{"formula": "bare, unpassivated NiSi(010) (space group No. 62, Pnma setting, b shortest)", "case": "surface Ni atom (bonded to 5 Si, and to Zn of the adsorbate; 0.1 Å below the adsorbate-free surface's top heavy atom) beside intact adsorbed ZnEt2, coverage 0.44 per nm²", "xc": "r2SCAN+rVV10", "remark": "the thin slab distorts; the surface is metastable, as it has a lower form; at best metastable, as a reacted form is lower", "d_min(Ni–Si) [angstrom]": 2.29, "largest bond length d(Ni–Si) [angstrom]": 2.67, "bond length between surface Ni and adsorbate Zn [angstrom]": 2.65}